Hf2ZrO6 [Immm] | DFT-r2SCAN (remark: doubtful) | directional harmonic mean hole mass ⟨1/mh*⟩⁻¹ 0.708 m_0
AsK2SbSn2 [P3m1, no. 156], -1% [1-100] uniaxial strain | DFT (LDA) (remark: doubtful: the gap is so narrow that the bands may be inverted) | directional harmonic mean hole mass ⟨1/mh*⟩⁻¹ 0.308 m_0
AlGa7Sb8 [Pmm2, no. 25] | DFT (LDA) (remark: doubtful: the gap is so narrow that the bands may be inverted) | directional harmonic mean hole mass ⟨1/mh*⟩⁻¹ 0.043 m_0
AgBiO2 [C2/m] | DFT-PBEsol | directional harmonic mean hole mass ⟨1/mh*⟩⁻¹ 1.594 m_0
MgO6Si2Zn [Cm, no. 8] | DFT-PBEsol (remark: doubtful) | directional harmonic mean hole mass ⟨1/mh*⟩⁻¹ 1.959 m_0
BiHf2KO6 [I-42m, no. 121] | DFT-PBEsol | directional harmonic mean hole mass ⟨1/mh*⟩⁻¹ 1.494 m_0
AlIn3P4 [P-43m], -1% uniaxial strain along [110] | DFT-PBEsol | directional harmonic mean hole mass ⟨1/mh*⟩⁻¹ 0.243 m_0 | E_strain 0.719 meV atom⁻¹ | uniaxial stress (+ tensile, − compressive) -0.960 GPa
Ba3CaTa2O9 (barium calcium tantalate) [P63/mmc, no. 194] | rSCAN | directional harmonic mean hole mass ⟨1/mh*⟩⁻¹ 2.817 m_0
C2SiTi [P63mc, no. 186] | DFT-PBE (remark: doubtful) | directional harmonic mean hole mass ⟨1/mh*⟩⁻¹ 1.635 m_0
GeO6Si2 [C2, no. 5], (100) in-plane biaxial strain of +1.5%, no out-of-plane cell relaxation | DFT-PBE (remark: doubtful) | directional harmonic mean hole mass ⟨1/mh*⟩⁻¹ 3.691 m_0
InGa7Se8 [P3m1], +1.2% shear strain between [1-100] and [0001] | RPBE+D3 | directional harmonic mean hole mass ⟨1/mh*⟩⁻¹ 0.277 m_0
Ge2Si3 [C2/m], +2.4% biaxial strain in the (001) plane | GFN1-xTB (tight binding) (remark: doubtful: the gap is so narrow that the bands may be inverted) | directional harmonic mean hole mass ⟨1/mh*⟩⁻¹ 0.257 m_0
O9Pb3Ti2Zr [Pmm2, no. 25], (100) in-plane biaxial strain of +3%, no out-of-plane cell relaxation | DFT (LDA) (remark: doubtful) | directional harmonic mean hole mass ⟨1/mh*⟩⁻¹ 0.533 m_0
vacancy-ordered double perovskite rubidium hexachlorotellurate, -1.2% (001) biaxial strain | DFT-PBE (remark: doubtful) | directional harmonic mean hole mass ⟨1/mh*⟩⁻¹ 2.151 m_0
Ba2SrTi3O9 [P4/mmm], -4.5% uniaxial strain along [100] | DFT-r2SCAN | directional harmonic mean hole mass ⟨1/mh*⟩⁻¹ 1.195 m_0 | E_strain 25.21 meV atom⁻¹ | uniaxial stress (+ tensile, − compressive) -14.97 GPa
cotunnite (PbCl2) [Pnma], +2.25% biaxial strain in the (010) plane, other dimensions held | DFT (LDA) (remark: doubtful) | directional harmonic mean hole mass ⟨1/mh*⟩⁻¹ 3.148 m_0